r²SCAN gives O interstitial in amorphous In-Ga-Zn-O (In:Ga:Zn = 5:1:6) (at a site where it rests at charge 0 as a peroxide ion, with O bonded to In at 2.20 Å, In at 2.28 Å, In at 2.55 Å, and O bonded to In at 2.23 Å, In at 2.28 Å, Zn at 2.40 Å, Fermi level at the conduction band minimum, against ½O2) (remark: a learned potential made the glass; not checked against measurements, and a related check on crystals missed; one site in one model; includes a lasting rearrangement of the glass) a formation energy in charge state -2 of -0.42 eV. DLPNO-CCSD(T)/CBS//B3LYP-D4 plus ωB97M-V/SMD solvation predicts that the aqueous-phase scission of the Si-O linkage by F⁻ in the Si(OSiH3)2(CH3)-OSiH3 cluster representing a low-κ organosilicate dielectric (3 extra explicit H2O, [etchant] = 1 M, associative pathway) (remark: this method missed its lab check) has an overall free-energy barrier ΔG‡ (25 °C, largest climb from the reactants or any earlier minimum) of 87.4 kJ/mol and a lg(k/s⁻¹) per bond from Eyring theory at 25 °C and c(etchant) = 1 mol/L of -2.5. harmonic transition-state theory on r2SCAN+rVV10//rev-vdW-DF2 gives dissociation of adsorbed C2H6 into C2H5* and H* on Si-terminated NiSi2(111) (remark: the same calculation in rev-vdW-DF2 missed its lab check on barriers) a log10 of the forward rate coefficient in s⁻¹ at 200 °C of -3.1, a log10 of the forward rate coefficient in s⁻¹ at 300 °C of -0.7, a log10 of the forward rate coefficient in s⁻¹ at 400 °C of 1.1, a log10 of the reverse rate constant in s⁻¹ at 300 °C, per site at unit coverages of -5.2 and a base-10 logarithm of the reactive sticking coefficient at 300 °C of -12.9. r²SCAN gives Ag on Mo's site in amorphous MoN (mean over sites) (remark: a learned potential made the glass) a Bader charge on the Ag atom of 0.24 e, a volume enclosed by the zero-flux surfaces around Ag of 15.3 Å³, a local moment on the Ag atom of 0.0 μ_B and a distance from Ag to its nearest neighbor of 2.21 Å. PBEsol (partly with r2SCAN force constants) + T-matrix and Boltzmann transport predicts that Be on Si's site in 3C-SiC [F-43m] (charge -2, no free-carrier scattering, 1e20 defects/cm³) (remark: the same calculation in r2SCAN missed its lab check on dopants that give free carriers; the defect's scattering is probably a little low; the change in the bonds probably reaches beyond the atoms calculated) has a decrease in the lattice contribution to the thermal conductivity at 300 K of 23 % and an additional thermal resistivity at 300 K of 0.63 m K/kW. transition-state theory on optB88-vdW//r2SCAN+rVV10 gives the reaction Ru(EtCp)2 → Ru(EtCp)* + EtCp* (Ru(EtCp)2 = bis(ethylcyclopentadienyl)ruthenium) at a full inhibitor layer of aniline (bound by aniline → C6H6N* + ½ H2; 5.4 per nm²), less one molecule per cell, on bare Cu(111) surface (in-plane cell area 1.48 nm², pressure of the gas 10 Pa) (remark: not checked against measurements; a surface atom is drawn up, over an unknown barrier; from a constrained structure, not a true saddle; the top may be a constrained point on the way into the layer; with estimated vibrations) a decadic logarithm of the rate coefficient in s⁻¹ for reaction out of the adsorbed state at 250 °C of -36.9. PBEsol ΔSCF on r2SCAN+rVV10 geometries gives a C atom (in C6H15HfO3; bonded to 3 H and C; one of 3 alike) of the adsorbed product of the step O-H* + Hf(OEt)4 → O-Hf(OEt)3* + EtOH on silanol-terminated SiO2 (α-cristobalite, (101) face) with 4.9 single ≡Si–OH sites per nm² (at a coverage of 0.61/nm²) (remark: not checked against measurements; the product may have lower forms) a core-level C 1s binding-energy shift (relative to C bonded to 3 H and C in gaseous Hf(OEt)4) of -0.38 eV. r²SCAN predicts that a Zn atom (bonded to 5 O; 2.78 Å from the defect) at interstitial H (charge -1; as a hydroxyl; nearest metals Ga at 2.3 Å, Ga at 2.5 Å, Zn at 2.8 Å, In at 2.9 Å and In at 3.0 Å) in non-crystalline InGaZnO4 (remark: not checked against measurements; a learned potential made the glass; it may ionize in a larger cell; metals trap two of the electrons, and in HSE06 such forms are almost never as stable as charge +1; includes a lasting rearrangement of the glass; without the cell's charged background, about 0.2 eV higher per unit of positive charge; with the core hole its sign may differ) has a ΔEB(Zn 1s, initial state) with respect to the pristine-film Zn average of 0.16 eV and an initial-state Zn 1s core-level binding energy shift relative to the same atom in the defect-free structure of 0.18 eV. PBE0-D3(BJ)//ωB97X-D3(BJ) gives the gas-phase dissociation HNEtMe → CH2NHMe + CH3 (parent molecule: ethylmethylamine) (remark: not checked against measurements) a BDE at 0 K of 3.34 eV. scalar-relativistic PBE0 predicts that an isolated pair of neutral Na and Ti atoms (lowest electronic state found, head-on collision, by centre-of-mass energy) (remark: not checked against measurements) has a r_min(E = 1 eV) of 2.033 Å, a r_min(E = 3 eV) of 1.752 Å, a r_min(E = 10 eV) of 1.431 Å, a r_min(E = 30 eV) of 1.166 Å, a r_min(E = 100 eV) of 0.860 Å and a r_min(E = 300 eV) of 0.607 Å. r2SCAN+rVV10 gives the reaction Cl* + H* → HCl(g) (recombinative desorption) at neighbouring atoms of two dimers in one row (Ge-Cl and Ge-H) on otherwise H-covered Ge(001)-2×1, with one B atom as the first atom's partner in its dimer (no H on B, 2.56 nm² cell) a ZPE(separated products) − ZPE(initial state) of -0.06 eV. LAK on r2SCAN geometries predicts that a metal with a share of the trapped electrons at an O vacancy (charge 0) in amorphous indium gallium zinc oxide with an atomic ratio of In:Ga:Zn = 4:2:3 (remark: such values missed their lab check, which had only other elements; a learned potential made the glass; some sites may ionize in a larger cell; some sites include a lasting rearrangement of the glass) has a mean abs(C_Q) of ¹¹⁵In over 21 sites where the atom is In of 240 MHz, a ¹¹⁵In C_Q magnitude (min. of 21 In sites) of 88 MHz, a ¹¹⁵In C_Q magnitude (max. of 21 In sites) of 460 MHz, a ¹¹⁵In C_Q magnitude std. dev. (1σ, 21 In sites) of 94 MHz, an absolute value of C_Q(¹¹⁵In), averaged over the 3 sites with 3-fold oxygen coordination of 319 MHz and an absolute value of C_Q(¹¹⁵In), averaged over the 11 sites with 4-fold oxygen coordination of 260 MHz. r²SCAN gives a Zn atom (bonded to 4 O; 3.87 Å from the defect) at an O vacancy (charge 0; the missing O was bonded to 3 In and 1 Zn; nearest metals In at 1.7 Å, In at 1.9 Å, Zn at 2.2 Å, In at 2.7 Å and In at 3.5 Å) in amorphous indium gallium zinc oxide with an atomic ratio of In:Ga:Zn = 5:1:3 (remark: not checked against measurements; a learned potential made the glass; with the core hole its sign may differ) a ΔEB(Zn 1s, initial state) with respect to the pristine-film Zn average of 0.04 eV and an initial-state Zn 1s core-level binding energy shift relative to the same atom in the defect-free structure of -0.17 eV. HSE06-D3(BJ)//r2SCAN+rVV10 gives the reaction Si3H8(g) + H* → SiH3* + Si2H6(g) (exchange with a surface group; the molecule's Si atom gives one of its own H atoms to the leaving group, and takes the surface's) at a surface Si atom on H-covered Si0.75Ge0.25(001)-2×1, strained to the lattice of Si (−1.0%) (2.36 nm² cell) (remark: not checked against measurements; one random arrangement of the alloy) an Ea (relative to the adsorbed state) of 2.00 eV, an apparent barrier referenced to separated reactants of 1.33 eV, a reverse activation barrier measured from the adsorbed final state of 2.03 eV and an Ea,overall incl. desorption (largest energy increase from any state to a later one) of 2.00 eV. optB88-vdW on rev-vdW-DF2 geometries gives an ordered monolayer of the alcohol C4H10O (R-OH → RO* + ½ H2, R = butyl) on pristine Co(0001) (1-molecule cell, 3.81 molecules/nm²) (remark: not checked against measurements) a monolayer formation energy per molecule from the uncoated substrate and the vapor (negative values favorable) of -1.26 eV. GGA-PBEsol predicts that the band of the rock of CH3 bonded to C (mixed with the twist of CH2 bonded to C and S; the higher in wavenumber of 2 such; one mode per cell) at the reacting site after the step EtSH → SEt* + H* (EtSH dissociates at a bond to H) on bare Ru(0001) surface (supercell cross-section 1.0 nm²) (remark: such values missed their lab check in r2SCAN+rVV10; the product may have lower forms) has a vibrational frequency in the harmonic approximation of 1190 cm^-1. ωB97X-D3(BJ) gives gaseous Rh(OAc)3⁻ (doublet, anion of: tris(acetato)rhodium) a Rh Hirshfeld charge of 0.48 e, a least positive Hirshfeld charge on one acetato ligand of -0.52 e, a most positive Hirshfeld charge on one acetato ligand of -0.43 e, a Hirshfeld spin density on Rh of 0.90, a lowest Hirshfeld spin population on one acetato ligand of 0.01 and a highest Hirshfeld spin population on one acetato ligand of 0.04. r²SCAN predicts that slip by [1-10] on (001) in NbAs [I41md] (between atomic planes 1.97 Å apart) (remark: not checked against measurements) has an unstable stacking fault energy γ_usf with in-plane relaxation also allowed of 1496 mJ/m² and a normalized displacement at the GSFE curve maximum, with sideways relaxation also allowed of 0.25. rev-vdW-DF2 gives NO adsorbed on TiN(111) with a full monolayer of O at the next N lattice sites and 1/3 ML H bonded to the O (not dissociated, surface concentration 1.08E14 cm-2) (remark: an idealized termination; a bond of the surface opens) a shortest bond from adsorbate O to surface Ti of 1.87 Å. RPBE gives O solute at the Σ3 (112)[1-10] STGB in fcc Rh (one segregated atom for every 0.71 nm² of boundary) (remark: only its sign in r2SCAN was checked against measurements) a change in Griffith work of interfacial separation per solute atom (Rice-Wang, negative if embrittling), solute at the energetically preferred site on either fracture surface of -2.57 eV. a mean-field microkinetic model on r2SCAN+rVV10//rev-vdW-DF2 (worse than guessing on published processes) predicts that thermal atomic layer deposition of iridium on the Ir(111) surface from Ir(MeCp)(chd) followed by O2 and then CH3OH (doses: 10 Pa for 2 s then 100 Pa for 10 s then 100 Pa for 10 s, with 5 s purges, chd: 1,3-cyclohexadiene) (remark: this model missed its lab check; the model has no sink for the precursor's carbon, so any that stays limits growth; no growth of Ir, with solid C favoured; that may be false, as this functional puts deposition too far uphill) has a net GPC (Ir, 100 °C) of 0.11 atoms/nm². r2SCAN with HSE06 band edges gives C incorporated on the O sublattice in rhombohedral YOF a highest stable charge state of 6 e and a lower end of the stable charge-state range of -2 e. B3LYP-D4/C-PCM with no outer waters predicts that [Co(C6H4O2)(H2O)4](aq) (octahedral, quartet, ligand bound by 2 phenolic O; ligand, in any protonation state: catecholate) has an O–H bond length for the most positively charged H of 0.970 Å, a zero-point vibrational energy of 479.2 kJ/mol and a co-ordination number of the cobalt centre of 6. binary-encounter-Bethe (BEB) theory on Hartree-Fock orbitals with an ωB97M-V threshold predicts that gaseous Mo(NtBu)Br (name: bromo(tert-butylimido)molybdenum) (remark: not checked against measurements; Hartree-Fock's electronic state may differ from DFT's) has an electron collisional ionisation rate coefficient in a Maxwellian plasma with kT_e = 2 eV of 7e-16 m³/s, an electron collisional ionisation rate coefficient in a Maxwellian plasma with kT_e = 3 eV of 5e-15 m³/s, an electron collisional ionisation rate coefficient in a Maxwellian plasma with kT_e = 5 eV of 3e-14 m³/s and an electron collisional ionisation rate coefficient in a Maxwellian plasma with kT_e = 10 eV of 1.5e-13 m³/s.